Within r²SCAN, orthorhombic OY in Fddd, No. 70 is found to have a R(450 nm) of 17 %, a R(550 nm) of 32 %, a R(633 nm) of 44 % and a R(650 nm) of 46 %.

Within r²SCAN, monoclinic GaMgZn3 in P21/m, No. 11 is found to have a R(450 nm) of 79 %, a R(550 nm) of 76 %, a R(633 nm) of 73 % and a R(650 nm) of 74 %.

Within r²SCAN, orthorhombic Ag3Al2Sr in Cmcm, No. 63 is found to have a R(450 nm) of 54 %, a R(550 nm) of 59 %, a R(633 nm) of 62 % and a R(650 nm) of 61 %.

Within r²SCAN, tetragonal Ni4P3Sr in P4/mmm, No. 123 is found to have a R(450 nm) of 34 %, a R(550 nm) of 53 %, a R(633 nm) of 62 % and a R(650 nm) of 63 %.

Within r²SCAN, trigonal In3Pd2 in P-3m1, No. 164 is found to have a R(450 nm) of 54 %, a R(550 nm) of 59 %, a R(633 nm) of 59 % and a R(650 nm) of 59 %.

tetragonal AuInLaZn2 in I-4m2, No. 119 was studied in r²SCAN, where its R(450 nm) equals 37 %, its R(550 nm) equals 56 %, its R(633 nm) equals 55 % and its R(650 nm) equals 54 %.

CuAuSb in F-43m was studied in r²SCAN, where its R(450 nm) equals 75 %, its R(550 nm) equals 71 %, its R(633 nm) equals 56 % and its R(650 nm) equals 53 %.

orthorhombic B4CDy2 in Immm, No. 71 was studied in r²SCAN, where its R(450 nm) equals 39 %, its R(550 nm) equals 38 %, its R(633 nm) equals 50 % and its R(650 nm) equals 52 %.

rhombohedral B6CaRh12 in R-3m, No. 166 was studied in r²SCAN, where its R(450 nm) equals 56 %, its R(550 nm) equals 57 %, its R(633 nm) equals 60 % and its R(650 nm) equals 61 %.

orthorhombic NbRh5Sc2 in Pbam, No. 55 was studied in r²SCAN, where its R(450 nm) equals 51 %, its R(550 nm) equals 56 %, its R(633 nm) equals 57 % and its R(650 nm) equals 57 %.

Within r²SCAN, orthorhombic B7FeNb3 in Cmcm, No. 63 is found to have a R(450 nm) of 53 %, a R(550 nm) of 59 %, a R(633 nm) of 63 % and a R(650 nm) of 64 %.

Within r²SCAN, tetragonal HoRu2Si2 in I4/mmm, No. 139 is found to have a R(450 nm) of 38 %, a R(550 nm) of 46 %, a R(633 nm) of 47 % and a R(650 nm) of 46 %.

Sr3Cu4Zn4 in C2/m was studied in r²SCAN, where its R(450 nm) equals 64 %, its R(550 nm) equals 73 %, its R(633 nm) equals 74 % and its R(650 nm) equals 74 %.

tetragonal AgCScY2 in P4/mmm, No. 123 was studied in r²SCAN, where its R(450 nm) equals 42 %, its R(550 nm) equals 40 %, its R(633 nm) equals 39 % and its R(650 nm) equals 40 %.

rhombohedral CuPdSrZn in R3m, No. 160 was studied in r²SCAN, where its R(450 nm) equals 51 %, its R(550 nm) equals 53 %, its R(633 nm) equals 61 % and its R(650 nm) equals 64 %.

tetragonal CuP3Pd4Y2 in P-4m2, No. 115 was studied in r²SCAN, where its R(450 nm) equals 40 %, its R(550 nm) equals 44 %, its R(633 nm) equals 50 % and its R(650 nm) equals 51 %.

Within r²SCAN, tetragonal Ga2GeMnSr in P4/mmm, No. 123 is found to have a R(450 nm) of 50 %, a R(550 nm) of 48 %, a R(633 nm) of 51 % and a R(650 nm) of 51 %.

Within r²SCAN, PtAlO2 in R-3m is found to have a R(450 nm) of 32 %, a R(550 nm) of 28 %, a R(633 nm) of 40 % and a R(650 nm) of 42 %.

tetragonal Cr2MoW in P4/mmm, No. 123 was studied in r²SCAN, where its R(450 nm) equals 59 %, its R(550 nm) equals 61 %, its R(633 nm) equals 59 % and its R(650 nm) equals 58 %.

hexagonal B2Co3Sm in P6/mmm, No. 191 was studied in r²SCAN, where its R(450 nm) equals 47 %, its R(550 nm) equals 55 %, its R(633 nm) equals 55 % and its R(650 nm) equals 55 %.

Within r²SCAN, Rh2CuIn in P4/mmm is found to have a R(450 nm) of 54 %, a R(550 nm) of 55 %, a R(633 nm) of 56 % and a R(650 nm) of 56 %.

Within r²SCAN, monoclinic C3La2W2 in C2/m, No. 12 is found to have a R(450 nm) of 41 %, a R(550 nm) of 44 %, a R(633 nm) of 51 % and a R(650 nm) of 53 %.

B33 ZrNi in Cmcm was studied in r²SCAN, where its R(450 nm) equals 50 %, its R(550 nm) equals 54 %, its R(633 nm) equals 55 % and its R(650 nm) equals 55 %.

Within r²SCAN, W5Rh6Pt in Immm is found to have a R(450 nm) of 61 %, a R(550 nm) of 65 %, a R(633 nm) of 66 % and a R(650 nm) of 66 %.

Within r²SCAN, tetragonal Au2Sn2Sr in P4/nmm, No. 129 is found to have a R(450 nm) of 47 %, a R(550 nm) of 50 %, a R(633 nm) of 57 % and a R(650 nm) of 58 %.

Within r²SCAN, orthorhombic Ba2GaSn2 in Amm2, No. 38 is found to have a R(450 nm) of 41 %, a R(550 nm) of 39 %, a R(633 nm) of 47 % and a R(650 nm) of 49 %.

Within r²SCAN, hexagonal CoPd2Zr6 in P-62m, No. 189 is found to have a R(450 nm) of 54 %, a R(550 nm) of 61 %, a R(633 nm) of 60 % and a R(650 nm) of 61 %.

HfTa4Nb3 in P4/mmm was studied in r²SCAN, where its R(450 nm) equals 45 %, its R(550 nm) equals 41 %, its R(633 nm) equals 58 % and its R(650 nm) equals 62 %.

Within r²SCAN, Ba2Ag4Zn3In in P-4m2 is found to have a R(450 nm) of 71 %, a R(550 nm) of 76 %, a R(633 nm) of 70 % and a R(650 nm) of 69 %.

antiperovskite Mn3NiN in Pm-3m was studied in r²SCAN, where its R(450 nm) equals 49 %, its R(550 nm) equals 50 %, its R(633 nm) equals 50 % and its R(650 nm) equals 50 %.

Within r²SCAN, Sr2Cu3Si5 in Ibam is found to have a R(450 nm) of 49 %, a R(550 nm) of 50 %, a R(633 nm) of 50 % and a R(650 nm) of 49 %.

orthorhombic AlAu2Mg3 in Ibam, No. 72 was studied in r²SCAN, where its R(450 nm) equals 69 %, its R(550 nm) equals 71 %, its R(633 nm) equals 80 % and its R(650 nm) equals 81 %.